Calculated properties

polar orthorhombic HfO$_{2}$ [No. 29], Si substituting for Hf next to Ta substituting for Hf, charge -2, spin 1/2, about C1 symmetry, nucleus: O with 2 Hf at 2.01 to 2.21 Å and 1 Ta at 2.09 Å, 2.09 Å from the atom with the most spin
functional: DD-PBE0 on HSE06 geometries
remark: the electron may be partly the host's own; the sign means little, as η is near 1
electric quadrupole interaction constant eQV_zz/h of O-17: 1.79 MHz

monoclinic ZrO$_{2}$, La substituting for Zr next to Ta substituting for Zr, charge -1, spin 1/2, about C1 symmetry, nucleus: O with 3 Zr at 2.09 to 2.36 Å, 1 Ta at 2.23 Å and 1 O at 2.39 Å, 2.23 Å from the atom with the most spin
functional: PBEsol on HSE06 geometries
remark: the sign means little, as η is near 1
electric quadrupole interaction constant eQV_zz/h of O-17: 1.29 MHz